Nb₂W₃Mo₄(011̄6) (space group P3̄m1, no. 164); r²SCAN; surface energy: 3.30 J/m²
ordered AgIn₀.₇₅Al₀.₂₅Se₂O₈(101̄) (space group C2/m, no. 12); r²SCAN; surface energy: 0.40 J/m²
α-AgSbS2 (space group C2/c), (31-2) surface; r²SCAN+rVV10; surface energy: 0.45 J/m²
NbBrCl₄(011̄) (space group P1̄, no. 2); r²SCAN+rVV10; surface energy: 0.11 J/m²